DFT results

Within r²SCAN, Zr2FeRh (P4/mmm) is found to have a cell volume per atom of 17.0 Å3/atom.